DFT results

crystal  case  method  remark  stable charge across the gap of Si [e]
O vacancy with added 2 H near the interface of SiO2 on Si(001) (model 2)  1.4 Å from interface 1 on the amorphous SiO₂ side  DFT-HSE06  one site in one model; shallow levels aren't counted  0.00
regular Si atom (as a self-trapping site) near the interface of HfO2/nitrided SiO2 on Si(001)  2.9 Å into amorphous SiO₂ from interface 3 (second SiO₂/HfO₂ interface), site bonded to 4 O  DFT-r2SCAN  one site in one model; shallow levels aren't counted  0.00
an O vacancy near the interface of Si4O5N2 on Si(001)  1.5 Å into the amorphous Si4O5N2 from interface 1  HISS  one site in one model; shallow levels aren't counted  0.00